crystal  system  theory  remark  XPS chemical shift of Zr 3d5/2 from the substrate component [eV]
bare m-ZrO2(-111) surface  surface Zr atom (bonded to 6 O, and to F of the adsorbate; 1.4 Å below the adsorbate-free surface's top heavy atom; one of 2 alike) beside intact adsorbed SiF4, coverage 0.75 per nm²  PBEsol ΔSCF on r²SCAN+rVV10 geometries  its lab check passed, but had no case like this; at best metastable, as a reacted form is lower; less sure for a transition metal in a compound  0.17